Simulation summary

Compound & Space group & System & Theory & Remark & Result \\
\hline
Ba2Au & C2/m & - & r2SCAN+rVV10 & - & E$_f$ -0.52 eV/atom \\
Al$_5$C$_3$N & P6$_3$/mmc & Ni dopant on an Al site, site 4f at 1/3 2/3 0.05 & r2SCAN with HSE06 band edges & - & PL FWHM (300 K, electron capture, initial charge 0) 0.57 eV \\
MnPd$_3$Pt$_2$ & Cmmm & (0 0 1) face, outermost layer PdPt$_2$, subsurface MnPd$_2$ & DFT-r2SCAN & - & workfunction 5.36 eV \\
GeO$_6$SrTe & P312 & interstitial Te & r2SCAN with HSE06 band edges & further charges may be stable & zero-phonon line for electron capture in charge state +3 2.89 eV; relaxation energy for electron capture in charge state +3 1.04 eV; mean phonon energy of the q → q − 1 electron-capture transition with q = +3 51 meV; lower bound on the Huang–Rhys factor S for electron capture in charge state +3 20.2; classical CC-diagram barrier to nonradiative electron trapping by a defect of charge +3 0.82 eV; peak emission energy E$_{em}$ for electron capture at charge +3 (if radiative) 1.85 eV \\
calcite-type ScBO3 & R-3c & N on O's site & r2SCAN with HSE06 band edges & further charges may be stable & PL FWHM (300 K, electron capture, initial charge 0) 0.79 eV \\
rock-salt magnesium oxide & - & Li dopant on a Mg site paired with a B dopant on a Mg site & PBE0 & - & (+/0) charge transition level above the VBM 0.63 eV; (0/-) charge transition level above the VBM 6.75 eV \\
CaCuSSe$_2$Y & Cmcm & (0 1 0) face, outermost layer Ca, subsurface 2 Se, from the bulk band edges & DFT-HSE06 & - & ionization potential 3.99 eV \\
barium cuprate (BaCuO$_2$) & Cmcm & (0 0 1) face, outermost layer BaCuO$_2$, subsurface BaCuO$_2$, pattern: 2 of 2 that end so & DFT-r2SCAN & - & local magnetic moment of the topmost Cu atoms 0.37 μB \\
As$_4$Cu$_6$S$_{12}$Zn$_3$ & R3 & Li dopant on a Zn site, in the growth that favours it most & r2SCAN with HSE06 band edges & - & midgap formation energy -0.59 eV \\
MoSeS & P-6m2 & - & r2SCAN+rVV10 & - & calculated smallest valence-to-conduction band separation at the same k-point 0.85 eV \\
BaPt & P6$_3$/mmc & (0001) face, outermost layer a half layer of Pt, subsurface Ba & DFT-r2SCAN & - & surface energy per unit area 0.77 J/m2 \\
GeO$_4$Si & P3$_1$21 & (01-11) face, outermost layer a half layer of GeO$_2$, subsurface GeO$_2$ and Si, from the bulk band edges & DFT-r2SCAN & - & ionization potential 8.64 eV \\
AlCGd$_3$ & Pm-3m & neutral Al vacancy, Al-rich & DFT-r2SCAN & - & defect formation enthalpy ΔH$_f$ 2.54 eV \\
o-hafnia & Pca2$_1$ & O vacancy paired with a Hf vacancy & DFT-HSE06 & the host may rearrange around v_Hf–v_O(0) & (0/2-) charge transition level above the VBM 1.49 eV; (0/2-) charge transition level below the CBM 4.60 eV \\
4H-silicon carbide & - & Ti dopant on a Si site paired with a F dopant on a C site & DFT-HSE06 & - & metastable (3+/2+) charge transition level above the VBM 1.05 eV; metastable (3+/2+) charge transition level below the CBM 2.09 eV; metastable (2+/+) charge transition level above the VBM 1.04 eV; metastable (2+/+) charge transition level below the CBM 2.10 eV \\
wurtzite gallium nitride & P6$_3$mc & C dopant on a N site paired with an As dopant on a N site & DFT-HSE06 & - & (3+/2+) charge transition level above the VBM 0.09 eV; (3+/2+) charge transition level below the CBM 3.10 eV; (2+/+) charge transition level above the VBM 0.15 eV; (2+/+) charge transition level below the CBM 3.04 eV; (+/0) charge transition level above the VBM 1.03 eV; (+/0) charge transition level below the CBM 2.17 eV \\
InTa$_{0.35}$Nb$_{0.65}$O$_4$ & P2/c & statistically disordered mixed crystal & DFT-HSE06 & - & separation between the VBM and the conduction-band edge close to wave vector (0.23, 0, −0.4) 5.00 eV; energy gap to the conduction band edge at the zone-boundary point k = (0, 0.5, 0) 5.00 eV; separation between the VBM and the conduction-band edge close to wave vector (0.04, 0.5, −0.13) 5.02 eV; separation between the VBM and the conduction-band edge close to wave vector (0.27, 0.5, −0.36) 5.18 eV \\
HI$_2$Lu & P6$_3$/mmc & - & r2SCAN+rVV10 & - & atomic volume 25.3 Å3/atom \\
FePd$_5$ & Cmmm & (1 1 0) face, outermost layer Pd, subsurface Pd and Pd & DFT-r2SCAN & - & workfunction 4.75 eV \\
In$_3$Rh$_4$Sc & I4/mmm & (1 0 0) face, outermost layer In3Rh4Sc, subsurface In3Rh4Sc & DFT-r2SCAN & - & workfunction 4.54 eV \\
Ag$_4$Sn$_4$Y$_3$ & Immm & (0 0 1) face, outermost layer a half layer of Y, subsurface YSn$_2$ & DFT-r2SCAN & - & workfunction 2.89 eV \\
α-aluminum oxide & - & interstitial H paired with a C dopant on an Al site & DFT-r2SCAN & C_Al–H_i(+2) may not be converged & metastable (2+/+) charge transition level above the VBM 3.54 eV \\
Y3Ir2Ge3 & Cmcm & (001) surface, ending in Y over Ir & DFT-r2SCAN & - & workfunction 2.92 eV \\
Cd$_{0.233}$Sr$_{0.767}$CN$_2$ & R-3m & statistically disordered mixed crystal & DFT-HSE06 & - & calculated fundamental gap including spin–orbit effects 4.16 eV \\